crystal	symmetry	method	computed band-gap energy [eV]
TiTa2Rh	P4mm	r2SCAN	0.00
Rb4Sr3UO8	R-3m	HSE06	2.67
SrPu(BO3)2	R-3	HSE06	3.12
C4H12CuN10O8	P21/c	HSE06	2.80
KNa2AsO4	I-42m	HSE06	5.54
LaAc2P3	Immm	HSE06	0.41
V(OH)F	P212121	HSE06	3.43
C4H8N10O6	P-1	r²SCAN+rVV10	2.41